SiO₂(amorphous)/HfO₂(largely crystalline) with a layer of 75% Sc–25% Ta mixed oxide was studied in r2SCAN (remark: a learned potential made the glass), where its threshold voltage shift ΔVth equals -0.131 V, its additional thickness equals 2.433 Å and its E_form per cation w.r.t. crystalline oxide equals 0.223 eV. SiO₂(amorphous)/HfO₂(largely crystalline) with a layer of 50% V–50% Zr mixed oxide was studied in r2SCAN (remark: a learned potential made the glass), where its threshold voltage shift ΔVth equals -0.211 V, its additional thickness equals 3.169 Å and its E_form per cation w.r.t. crystalline oxide equals 0.081 eV. Within r2SCAN, SiO₂(amorphous)/HfO₂(largely crystalline) with a layer of 50% Al–50% Ca mixed oxide (remark: a learned potential made the glass) is found to have a threshold voltage shift ΔVth of -0.407 V, an additional thickness of 1.993 Å and an E_form per cation w.r.t. crystalline oxide of -0.230 eV. Within r2SCAN, SiO₂(amorphous)/HfO₂(largely crystalline) with a layer of 75% Dy–25% B mixed oxide (remark: a learned potential made the glass) is found to have a threshold voltage shift ΔVth of -0.259 V, an additional thickness of 2.446 Å and an E_form per cation w.r.t. crystalline oxide of -0.089 eV.